Calculated properties

Q: What does r2SCAN meta-GGA give for TeO2 (C2)?
A: The mean Te Bader volume is 18.1 Å3 and the mean O Bader volume is 14.8 Å3.

Q: What does r2SCAN meta-GGA give for Ta4Rh5Zn (P4/mmm)?
A: The C_abs/V of a small sphere in water (400–700 nm) is 12 μm²/μm³ and the C_abs/V of a small sphere in water (700–1350 nm) is 5.8 μm²/μm³.

Q: What does r2SCAN+rVV10 give for C12H32O22Yb2 (P-1)?
A: The number of electrons in occupied 2p states per C atom is 2.5, the centroid of the occupied C 2p PDOS (E_VBM = 0) is -4.74 eV, the number of electrons in occupied 2p states per O atom is 4.8 and the centroid of the occupied O 2p PDOS (E_VBM = 0) is -3.17 eV.

Task: estimate the r2SCAN meta-GGA result for Sc5MoN6 (C2/m).
Answer: resistivity–mean free path product along the worst axis 140 ×10⁻¹⁶ Ω m²